{"compound": "thermal ALD of Ru on Ru(10-11) from Ru(dmbd)(CO)3, then H2", "system": "doses: 10 Pa for 2 s then 100 Pa for 10 s, with 5 s purges, dmbd: 2,3-dimethylbutadiene", "method": "a mean-field microkinetic model on rev-vdW-DF2 (worse than guessing on published processes)", "remark": "this model missed its lab check; the precursor already loosens a ligand as it lands; the model has no sink for the precursor's carbon, so any that stays limits growth; self-limited growth, with solid C favoured", "net Ru loading per cycle at T = 200 °C [atoms/nm²]": 0.17, "net Ru loading per cycle at T = 300 °C [atoms/nm²]": 0.52, "net Ru loading per cycle at T = 400 °C [atoms/nm²]": 0.53}